Calculated properties

HSE06 on r2SCAN geometries gives an In atom (neighbours O at 2.05, 2.06 and 2.08 Å; nearest metal In at 3.19 Å; 1.56 Å from the defect) with the most spin in its sphere at an O vacancy with one H 3.4 Å away (charge 0; as H on metal; the missing O was bonded to 3 In and 1 Ga; the metals nearest to the vacant site are In at 1.6 Å, Ga at 2.2 Å, In at 2.3 Å, In at 3.3 Å and Ga at 3.6 Å) in amorphous indium gallium oxide with an atomic In:Ga ratio of 1:1 (remark: a learned potential made the glass; this form is never the stable one in HSE06) a net s spin on the atom (in its PAW sphere) of 0.122 electrons, a net p spin on the atom (in its PAW sphere) of 0.093 electrons and a net d spin on the atom (in its PAW sphere) of 0.009 electrons.
LAK on r2SCAN geometries gives a Ga atom (neighbours O at 1.84, 1.84 and 1.90 Å; nearest metal Ga at 2.73 Å; 2.52 Å from the defect) with the most spin in its sphere at an O vacancy (charge +1; the missing O was bonded to 3 Ga; nearest metals Ga at 2.1 Å, Ga at 2.5 Å, Ga at 2.6 Å, Zn at 2.7 Å and Ga at 3.5 Å) in non-crystalline In–Ga–Zn oxide with [In]:[Ga]:[Zn] = 1:3:2 (remark: a learned potential made the glass; this form is never the stable one in HSE06) a net s spin on the atom (in its PAW sphere) of 0.103 electrons, a net p spin on the atom (in its PAW sphere) of 0.102 electrons and a net d spin on the atom (in its PAW sphere) of 0.009 electrons.
LAK on r2SCAN geometries predicts that a Ga atom (neighbours O at 1.82, 1.83, 1.83 and 1.86 Å; nearest metal Ga at 3.00 Å; 4.67 Å from the defect) at an O vacancy holding one H (charge 0; as H on metal; the missing O was bonded to 3 Ga; nearest metals Ga at 1.9 Å, Ga at 2.0 Å, Ga at 2.4 Å, Zn at 2.9 Å and Zn at 3.4 Å) in amorphous gallium zinc oxide with an atomic Ga:Zn ratio of 1:1 (remark: a learned potential made the glass; it may ionize in a larger cell; this form is never the stable one in HSE06) has a net s spin on the atom (in its PAW sphere) of 0.005 electrons, a net p spin on the atom (in its PAW sphere) of 0.003 electrons and a net d spin on the atom (in its PAW sphere) of 0.001 electrons.
HSE06 on r2SCAN geometries gives an O atom (neighbours Ga at 1.81 Å (which has 3 O), Ga at 2.08 Å (5 O), In at 2.12 Å (5 O); 2.86 Å from the defect) at an O vacancy with one H 2.3 Å away (charge 0; as H on metal; the missing O was bonded to 2 In and 1 Ga; the metals nearest to the vacant site are Ga at 1.6 Å, In at 1.9 Å, In at 3.3 Å, In at 3.4 Å and Ga at 3.6 Å) in non-crystalline In–Ga–Zn oxide with [In]:[Ga]:[Zn] = 2:3:1 (remark: a learned potential made the glass; this form is never the stable one in HSE06) a net s spin on the atom (in its PAW sphere) of 0.006 electrons and a net p spin on the atom (in its PAW sphere) of 0.083 electrons.
HSE06 on r2SCAN geometries predicts that an O atom (neighbours Ga at 1.82 Å (which has 2 O), Zn at 1.97 Å (4 O), In at 2.10 Å (5 O); 2.95 Å from the defect) at an O vacancy holding one H (charge 0; as H on metal; the missing O was bonded to 1 In, 1 Ga and 1 Zn; nearest metals Ga at 2.1 Å, Zn at 2.2 Å, In at 2.5 Å, Zn at 3.0 Å and Zn at 3.5 Å) in non-crystalline In–Ga–Zn oxide with [In]:[Ga]:[Zn] = 4:2:3 (remark: a learned potential made the glass; it may ionize in a larger cell; this form is never the stable one in HSE06) has a net s spin on the atom (in its PAW sphere) of 0.007 electrons and a net p spin on the atom (in its PAW sphere) of 0.067 electrons.
r2SCAN predicts that an H atom (neighbours Zn at 1.72 Å (which has 3 O), In at 1.99 Å (5 O); nearest O at 2.60 and 2.85 Å) at an O vacancy holding one H (charge 0; as H on metal; the missing O was bonded to 3 In and 1 Zn; nearest metals Zn at 1.8 Å, In at 2.2 Å, In at 2.4 Å, In at 2.4 Å and Ga at 3.7 Å) in amorphous InGaZnO$_{4}$ (remark: a learned potential made the glass; it may ionize in a larger cell; this form is never the stable one in HSE06) has a net s spin on the atom (in its PAW sphere) of 0.024 electrons.
LAK on r2SCAN geometries gives a Ga atom (neighbours O at 1.87, 1.91 and 1.91 Å; nearest metal Zn at 2.89 Å; 3.44 Å from the defect) with the most spin in its sphere at an O vacancy holding one H (charge 0; as H on metal; the missing O was bonded to 2 Ga and 1 Zn; nearest metals Ga at 1.5 Å, Zn at 2.0 Å, In at 3.0 Å, Zn at 3.2 Å and Zn at 3.3 Å) in non-crystalline In–Ga–Zn oxide with [In]:[Ga]:[Zn] = 1:1:2 (remark: a learned potential made the glass; this form is never the stable one in HSE06) a net s spin on the atom (in its PAW sphere) of 0.175 electrons, a net p spin on the atom (in its PAW sphere) of 0.118 electrons and a net d spin on the atom (in its PAW sphere) of 0.003 electrons.
LAK on r2SCAN geometries predicts that an In atom (neighbours O at 2.06, 2.13, 2.16, 2.17 and 2.25 Å; nearest metal Zn at 3.05 Å; 5.23 Å from the defect) at an O vacancy holding one H (charge 0; as H on metal; the missing O was bonded to 2 Ga and 1 Zn; nearest metals Ga at 1.7 Å, Zn at 1.9 Å, Ga at 2.3 Å, Zn at 3.0 Å and In at 3.4 Å) in non-crystalline In–Ga–Zn oxide with [In]:[Ga]:[Zn] = 2:1:2 (remark: a learned potential made the glass; it may ionize in a larger cell; this form is never the stable one in HSE06) has a net s spin on the atom (in its PAW sphere) of 0.005 electrons, a net p spin on the atom (in its PAW sphere) of 0.000 electrons and a net d spin on the atom (in its PAW sphere) of 0.000 electrons.
LAK on r2SCAN geometries gives an In atom (neighbours O at 2.04, 2.05, 2.24, 2.28 and 2.56 Å; H at 1.97 Å; nearest metal Zn at 3.03 Å; 1.97 Å from the defect) at an O vacancy holding one H (charge 0; as H on metal; the missing O was bonded to 1 In, 2 Ga and 1 Zn; nearest metals Ga at 1.8 Å, In at 1.9 Å, Zn at 2.6 Å, Ga at 2.6 Å and In at 3.6 Å) in non-crystalline In–Ga–Zn oxide with [In]:[Ga]:[Zn] = 1:2:1 (remark: a learned potential made the glass; this form is never the stable one in HSE06) a net s spin on the atom (in its PAW sphere) of 0.002 electrons, a net p spin on the atom (in its PAW sphere) of 0.009 electrons and a net d spin on the atom (in its PAW sphere) of 0.004 electrons.
r2SCAN predicts that a Ga atom (neighbours O at 1.81, 1.88 and 1.93 Å; nearest metal Ga at 2.79 Å; 1.62 Å from the defect) with the most spin in its sphere at an O vacancy with one H 3.0 Å away (charge 0; as H on metal; the missing O was bonded to 3 Ga; the metals nearest to the vacant site are Ga at 1.6 Å, Ga at 1.8 Å, Ga at 2.2 Å, Ga at 3.5 Å and Ga at 3.5 Å) in amorphous indium gallium oxide with an atomic In:Ga ratio of 1:5 (remark: a learned potential made the glass; this form is never the stable one in HSE06) has a net s spin on the atom (in its PAW sphere) of 0.104 electrons, a net p spin on the atom (in its PAW sphere) of 0.105 electrons and a net d spin on the atom (in its PAW sphere) of 0.012 electrons.
HSE06 on r2SCAN geometries gives a Ga atom (neighbours O at 1.83, 1.89, 1.91, 1.92 and 2.11 Å; nearest metal Ga at 2.71 Å; 4.63 Å from the defect) at an O vacancy (charge +1; the missing O was bonded to 2 Ga and 1 Zn; nearest metals Zn at 1.4 Å, Ga at 2.1 Å, Ga at 2.5 Å, Ga at 2.7 Å and Ga at 3.3 Å) in amorphous gallium zinc oxide with an atomic Ga:Zn ratio of 1:2 (remark: a learned potential made the glass; this form is never the stable one in HSE06) a net s spin on the atom (in its PAW sphere) of 0.002 electrons, a net p spin on the atom (in its PAW sphere) of 0.000 electrons and a net d spin on the atom (in its PAW sphere) of 0.001 electrons.
LAK on r2SCAN geometries predicts that a Ga atom (neighbours O at 1.83, 1.87 and 1.89 Å; nearest metal Zn at 2.75 Å; 1.82 Å from the defect) with the most spin in its sphere at an O vacancy (charge +1; the missing O was bonded to 2 Ga and 1 Zn; nearest metals Ga at 1.8 Å, Zn at 1.9 Å, Ga at 2.2 Å, Ga at 2.7 Å and Zn at 3.3 Å) in amorphous gallium zinc oxide with an atomic Ga:Zn ratio of 2:1 (remark: a learned potential made the glass; this form is never the stable one in HSE06) has a net s spin on the atom (in its PAW sphere) of 0.117 electrons, a net p spin on the atom (in its PAW sphere) of 0.116 electrons and a net d spin on the atom (in its PAW sphere) of 0.008 electrons.